DFT results

According to transition-state theory on rev-vdW-DF2//r2SCAN+rVV10, the reaction C4H11O3Si* + H* → C4H10 + H2O3Si* at a full inhibitor layer of butyltrihydroxysilane (bound by Si(nBu)(OH)3 + OH* → SiC4H11O3* + H2O; 4.2 per nm²) on amorphous HfO₂ with 6.7 OH/nm² (lateral cell area: 1.19 nm²) (remark: r2SCAN+rVV10 missed its lab check on layers' densities and losses; a higher saddle may lie on the way; one patch of a glass that a learned potential made; other bonds change too; the loss may only thin the layer; with estimated vibrations) has a log10 of the site-normalized net reaction rate in s⁻¹ at 150 °C, with competing channels neglected of -18.0, a log10 of the site-normalized net reaction rate in s⁻¹ at 250 °C, with competing channels neglected of -12.0, a log10 of the site-normalized net reaction rate in s⁻¹ at 350 °C, with competing channels neglected of -8.0 and a log10 of the site-normalized net reaction rate in s⁻¹ at 450 °C, with competing channels neglected of -5.0.
According to transition-state theory on HSE06-D3(BJ)//r2SCAN+rVV10, the reaction O-H* + AlH3(NMe3) → O-AlH2(NMe3)* + H2 (AlH3(NMe3) = trihydrido(trimethylamine)aluminium) on amorphous SiO2 with 4.1 OH per nm² (1.45 nm² cell, gas at 10 Pa) (remark: r2SCAN+rVV10 missed its lab check on sticking probabilities; one patch of a glass that a learned potential made; the slab has a lower form) has a log10 of the site-normalized net reaction rate in s⁻¹ at 150 °C, with competing channels neglected of 4.4, a log10 of the site-normalized net reaction rate in s⁻¹ at 250 °C, with competing channels neglected of 4.4, a log10 of the site-normalized net reaction rate in s⁻¹ at 350 °C, with competing channels neglected of 4.3 and a log10 of the site-normalized net reaction rate in s⁻¹ at 450 °C, with competing channels neglected of 4.1.
According to transition-state theory on r2SCAN+rVV10, the reaction [C4H9S]* + WF6 → F* + [C4H9S]WF5* at a full inhibitor layer of butanethiol (bound by BuSH → C4H9S* + ½ H2; 6.1 per nm²) on W (110), bare (supercell area 1.48 nm², p_gas = 10 Pa) (remark: not checked against measurements; a higher saddle may lie on the way; an inhibitor lifts off the surface, over an unknown barrier; from a constrained structure, not a true saddle; includes a rearrangement of the surface; the adsorbed precursor is ionized, so this holds only at about one per cell; the product can fall back, so it assumes a further step that takes 1 s; the top may be a constrained point on the way into the layer; with estimated vibrations) has a log10 of the site-normalized net reaction rate in s⁻¹ at 250 °C, with competing channels neglected of -12.9, a log10 of the site-normalized net reaction rate in s⁻¹ at 400 °C, with competing channels neglected of -13.1 and a log10 of the site-normalized net reaction rate in s⁻¹ at 550 °C, with competing channels neglected of -13.3.